Crystal	Space group	System	Theory	Remark	Result
the gas-phase ion-pair formation e⁻ + GeH2Br → GeHBr⁺ + H⁻ + e⁻	-	-	PBE0-D3(BJ)//ωB97X-D3(BJ)	not checked against measurements	thermodynamic threshold energy at 0 K 10.44 eV
two-atom system of uncharged Co and Ni in free space	-	lowest state found, head-on (180° c.m. scattering), c.m. energies	scalar-relativistic ωB97M-V	not checked against measurements	minimum interatomic separation R_min in a collision at 1000 eV 0.524 Å; minimum interatomic separation R_min in a collision at 3000 eV 0.3734 Å
AlCl3 adsorbed on α-cristobalite SiO2(101) with 4.9 Cl per nm²	-	coverage 0.61 per nm², intact	RPA+rSE@PBEsol//r2SCAN+rVV10	not checked against measurements; counts from the monomer, though the vapour can be largely dimers	adsorption energy E_ads (negative = exothermic) -0.59 eV
Ca and Hf co-doped wurtzite Al0.75Sc0.25N (8.33% and 8.33% of cation sites, respectively)	-	σ = 0, single SQS configuration, Al28Sc12Hf4Ca4N48	PBEsol	the same calculation in r2SCAN+rVV10 missed its lab check	kt2 (electromechanical coupling) 26.4 %
V_O in a-In-Ga-Zn-O (In:Ga:Zn = 2:3:1)	-	174-atom supercell, sample 4	r2SCAN + transition-state theory	a learned potential made the glass; not checked against measurements; corrected for the glass's own relaxation	log₁₀ D_eff (cm² s⁻¹) at 100 °C, accounting for trapping in charge state 0, with the Fermi level at the conduction-band minimum -18.8; log₁₀ D_eff (cm² s⁻¹) at 200 °C, accounting for trapping in charge state 0, with the Fermi level at the conduction-band minimum -14.9; log₁₀ D_eff (cm² s⁻¹) at 300 °C, accounting for trapping in charge state 0, with the Fermi level at the conduction-band minimum -12.4; log₁₀ D_eff (cm² s⁻¹) at 400 °C, accounting for trapping in charge state 0, with the Fermi level at the conduction-band minimum -10.7
NH2/NH-terminated amorphous Si3N4 (4.3 NH2/nm², 4.3 NH/nm²)	-	reaction N-H* + Ru(acac)3 → N-Ru(acac)2* + Hacac (Ru(acac)3 = tris(acetylacetonato)ruthenium) at a full inhibitor layer of acetic acid (bound by AcOH + NH2* → C2H3O2* + NH3; 4.3 per nm²), 1.16 nm² supercell	optB88-vdW//r2SCAN+rVV10	not checked against measurements; crowded by its periodic images; from a constrained structure, not a true saddle; its edge-sharing tetrahedra may be unusually reactive; one patch of a glass that a learned potential made; the slab has a lower form	E_a from the adsorbed state 3.86 eV
gas-phase reaction GeMe3(OCH2CF3) → GeMe3 + OCH2CF3	-	-	a collision-limit estimate on CCSD(T)//PBE0-D3(BJ)	not checked against measurements	upper bound on log10(k∞/s⁻¹) at 200 °C -26.2; upper bound on log10(k∞/s⁻¹) at 300 °C -18.2; upper bound on log10(k∞/s⁻¹) at 400 °C -12.5
wurtzite CoO(0001) with 5.7 bridging OH per nm² (a model of cobalt's native oxide)	-	HfCl4 adsorbed, 1.40 nm² cell	optB88-vdW//r2SCAN+rVV10	not checked against measurements; includes a rearrangement of the surface; this method nearly closes the oxide's gap	molecular adsorption energy (negative if bound) -2.90 eV
Ni(cyclo[CCHCHCHCH])(CH2CHCH2) adsorbed on Si-terminated NiSi2(111)	-	-	r2SCAN+rVV10//rev-vdW-DF2	the same calculation in rev-vdW-DF2 missed its lab check	formation energy relative to Ni(s), CH4(g) and H2(g) 8.49 eV
nitrogen substituting for oxygen in amorphous indium gallium zinc oxide (In:Ga:Zn = 3:1:2)	-	fourfold-coordinated O site, originally 1.85 Å from Ga, 2.02 and 2.05 Å from two Zn, 2.11 Å from In	HSE06 (relaxed in HSE06)	a learned potential made the glass; not checked against measurements, and a related check on crystals missed; one site in one model; includes a lasting rearrangement of the glass	donor ionization energy (0/+) 0.16 eV; transition level (−/+) above E_v 1.75 eV; donor level (0/+) above E_v 2.06 eV
Mo(110), with half a layer of O in threefold hollows (2×1)	-	surface Mo atom (bonded to 2 O and 10 Mo, and to Zn of the adsorbate; 1.1 Å below the adsorbate-free surface's top heavy atom) beside reacted ZnEt2 (split into C2H5Zn (on Mo) and C2H5 (on Mo)), coverage 0.89 per nm²	r2SCAN+rVV10	other products may be lower	smallest bond length d(Mo–O) 2.05 Å; d_max(Mo–O) 2.06 Å; shortest Mo–Mo bond length 2.61 Å; d_max(Mo–Mo) 3.19 Å; Mo–Zn bond length to the adsorbate 2.78 Å
CaSi	Cmcm	interstitial Ca	RPBE	the same calculation in r2SCAN missed its lab check on diffusion in compounds; a lower path may exist	migration energy E_m (∥ b) 1.29 eV; b-axis diffusion activation energy, E_f + E_m, stoichiometric crystal at 300 °C 5.03 eV
*Ir(C2H5)Cl2 + *H → *IrCl2 + *C2H6 on Ir(111)	-	-	rev-vdW-DF2	this method puts whole depositions too far uphill; a bond is so stretched that an adsorbate may be little more than its pieces	reaction energy with each species adsorbed separately -0.01 eV
Mo(NMe2)4 adsorbed on bare W(110)	-	molecularly adsorbed at 0.88 per nm²	r2SCAN+rVV10	this method missed its lab check; partly dissociated, with a bond stretched by over 18%; at best metastable, as a reacted form is lower in r2SCAN+rVV10	adsorption energy E_ads (negative = exothermic) -4.86 eV
hydroxylated monoclinic HfO2(-111), with 2.3 terminal OH and 2.3 bridging OH per nm²	-	reaction O-H* + Ta(NtBu)(NEt2)3 → O-Ta(NtBu)(NEt2)2* + HNEt2 (first ligand exchange), 1.31 nm² cell	r2SCAN+rVV10	not checked against measurements	adsorption energy before reaction, E(adsorbed) − E(separated) -1.91 eV; energy of reaction between isolated reactants and isolated products -0.63 eV; energy of reaction from isolated reactants to isolated products, at the best site identified -2.73 eV; reaction energy from separated reactants to adsorbed products, before desorption -1.86 eV; energy required to desorb the gaseous product 1.23 eV
one Ar atom on free-standing monolayer h-BN with a ten-atom hole (two fused rings) whose 8 rim atoms each carry one H	-	the relaxed defect's two sides differ, and one is called the upper, in its physisorption well on the upper side	HSE06-D3(BJ) on r2SCAN+rVV10 geometries	-	computed Γ-point band gap (94-atom sheet supercell) 5.63 eV
amorphous In-Ga-Zn oxide (In:Ga:Zn = 1:4:1)	-	O atom (bonded to 2 Ga and 1 Zn at 1.84 to 1.99 Å), defect-free, quenched sample 2	LAK on r2SCAN geometries	such values missed their lab check; a learned potential made the glass	C_Q(¹⁷O) 5.25 MHz
Gd-doped wurtzite Ga0.75Sc0.25N with Gd on 12.5% of cation sites	-	fully relaxed, single Ga30Sc12Gd6N48 SQS, single domain	HSE06	not checked against measurements	piezoelectric tensor component e33 2.01 C m⁻²; piezoelectric tensor component e31 -0.58 C m⁻²; piezoelectric tensor component e15 -0.24 C m⁻²; effective thin-film piezoelectric coefficient e31,f -1.73 C m⁻²
nitrogen at the coincidence interface joining the (111) face of copper to the tantalum-terminated (0001) face of trigonal Ta2N	-	solute coverage 1 atom per 0.72 nm², 13:9 coincidence cell, 13.9° rotation, Ta2N strained -1.2% and -1.2%	RPBE	the same calculation in r2SCAN missed its lab check; an idealized interface, with no sites tried inside the Ta2N; the conductor would break within itself first	Δ(2γ_int) per solute atom in the Rice-Wang model, solute on the Ta2N fracture surface (negative = embrittling) -1.76 eV
*CH3C(CH)CHC(CH3)CH2O + *O → *CH3C(C)CHC(CH3)CH2O + *OH on Ru(0001)	-	-	RPBE//rev-vdW-DF2	-	activation energy relative to the separately adsorbed reactants 1.42 eV
Al(acac)(N(CH3)2)2 on the mixed Al/Co termination of CoAl(110)	-	acac: acetylacetonate	detailed balance with unit sticking on rev-vdW-DF2	this method missed its lab check on binding energies	base-10 logarithm of the desorption rate constant in s⁻¹ at 200 °C -4.8; base-10 logarithm of the desorption rate constant in s⁻¹ at 300 °C -0.1; base-10 logarithm of the desorption rate constant in s⁻¹ at 400 °C 3.3
*TaCl5 + *AlCl3 → *AlCl4 + *TaCl4 on Al-terminated Al3Ta(110)	-	-	harmonic transition-state theory on RPBE//rev-vdW-DF2	the program warned about an electronic state; close to its periodic image, so may depend on the cell's size; the barrier may be too low, as DFT didn't follow the whole path	log10 k_b (s⁻¹ per site, unit coverages) at 300 °C -1.4
Ca and V co-doped wurtzite AlN (8.33% and 4.17% of cation sites, respectively)	-	0 GPa, one Al42Ca4V2N48 quasirandom supercell, spatially uniform +P to −P switching through P6_3/mmc	r2SCAN+rVV10	this method missed its lab check; real films switch at far lower fields	theoretical intrinsic coercivity from the steepest slope of the polarization-reversal path, forward 25.9 MV/cm; backward intrinsic coercive field (maximum-slope estimate from the switching path) 25.6 MV/cm
4H-SiC	P63mc	interstitial iron atom (Fe_i), total spin moment of 1 μB in the -1 charge state and 0 μB in the -2 charge state	DD-r2SCAN	such values missed their lab check	vertical emission energy for recombination of a conduction band electron with the defect in charge state -1 0.08 eV; vertical photoionization energy for electron emission from charge state -2 0.76 eV; vertical emission energy for radiative capture of a hole by the defect in charge state -2 2.74 eV; vertical optical ionization energy, hole to the valence band, initial charge state -1 3.42 eV
the gas-phase protolysis Ru(CH3)Cp(CO)2 + N2H4 → Ru(NH2NH)Cp(CO)2 + CH4	-	-	transition-state theory with Eckart tunneling on r2SCAN-D4//ωB97X-D3(BJ)	the same calculation in ωB97M-V missed its lab check on rates	log10 rate constant (cm3 molecule-1 s-1, 100 °C, high-P limit) -34.7; log10 rate constant (cm3 molecule-1 s-1, 200 °C, high-P limit) -30.7; log10 rate constant (cm3 molecule-1 s-1, 300 °C, high-P limit) -27.9; log10 rate constant (cm3 molecule-1 s-1, 400 °C, high-P limit) -25.9
reaction WOI2(g) + e⁻ → WOI⁺(g) + I(g) + 2e⁻	-	-	CCSD(T)//ωB97X-D3(BJ)	not checked against measurements; some of this molecule's thresholds have a large triples correction	thermodynamic threshold energy at 0 K 11.44 eV
InGaZnO4 with an amorphous structure	-	In atom (bonded to 5 O; 3.49 Å from the defect) at interstitial H (charge +1; as a hydroxyl; nearest metals Ga at 2.3 Å, In at 2.7 Å, In at 2.8 Å, Ga at 2.8 Å and In at 3.0 Å)	LAK on r2SCAN geometries	such values missed their lab check, which had only other elements; a learned potential made the glass	¹¹⁵In C_Q -261 MHz
gas-phase dissociative electron attachment e⁻ + APTES → CH3CH2OSi(O)(OCH2CH3)CH2CH2CH2NH2 + C2H5⁻	-	parent molecule: (3-aminopropyl)triethoxysilane	B2GP-PLYP-D3(BJ)//ωB97X-D3(BJ)	not checked against measurements	thermodynamic threshold energy at 0 K 4.19 eV
two-atom system of uncharged As and Se in free space	-	lowest state found, head-on (180° c.m. scattering), c.m. energies	scalar-relativistic LDA	not checked against measurements	minimum interatomic separation R_min in a collision at 1000 eV 0.601 Å; minimum interatomic separation R_min in a collision at 3000 eV 0.4183 Å
clean Si(001)-2×1, with one P atom just under the site	-	reaction AsH3(g) → AsH2* + H* (dissociative adsorption) at the two atoms of one dimer (bare Si and bare Si), 2.36 nm² cell	r2SCAN+rVV10	not checked against measurements; the adsorbed state is at another site	adsorption energy before reaction, E(adsorbed) − E(separated) -1.01 eV
H in place of O in the a-HfO2 stack between TaN(001) electrodes	-	interface 1, 1.7 Å from the electrode's outermost plane, site bonded to 3 Hf and 1 Ta, 8.0×10¹³ /cm²	HSE06	one site in one model; not checked against measurements	defect formation energy for electrons exchanged with the electrode Fermi level, with respect to H2 and O2 molecules 5.38 eV
Rh(CH2CHCH2)(CO)2(a) → Rh(CH2CHCH)(CO)2(a) + H(a) on RhAl(110)-Al/Rh	-	-	harmonic transition-state theory on r2SCAN+rVV10//rev-vdW-DF2	the same calculation in rev-vdW-DF2 missed its lab check on barriers	log₁₀ of the forward rate constant k_f (s⁻¹) at 200 °C 3.1; log₁₀ of the forward rate constant k_f (s⁻¹) at 300 °C 4.8; log₁₀ of the forward rate constant k_f (s⁻¹) at 400 °C 6.1; log10 k_b (s⁻¹ per site, unit coverages) at 300 °C 3.9; log10 of the fraction of gas-phase collisions with the surface that lead to reaction at 300 °C 0.0